| Compound | Symmetry | Case | Method | Result |
|---|---|---|---|---|
| Al | #225 | Al-site Pd at the energy barrier top for 1/6[11-2] shear on (111) | DFT (r2SCAN) | d<sub>NN</sub>(Pd), site closest to fault plane 2.684 Å; d<sub>NN</sub>(Pd) far from the fault 2.787 Å; V<sub>rel</sub> (far from the fault) -3.6 Å³ |
| Rh | #225 | substitutional Pd on the Rh site at the 1/2⟨110⟩ edge dislocation, slip vector 1/2⟨110⟩ on (111), line sense along ⟨112⟩, one defect per 9.3 Å of dislocation length | DFT-PBEsol | Pd nearest-neighbour distance in bulk 2.69 Å; Löwdin atomic charge on Pd (bulk) 0.25 e |